Calculated properties

Calculations on lithium tetracyanoborate (#215) with HSE06, on r²SCAN's cells yield a rate of change of the HSE06 band gap with pressure of -23 meV per GPa and a HSE06 bandgap deformation potential dE_g/dlnV of 0.73 eV.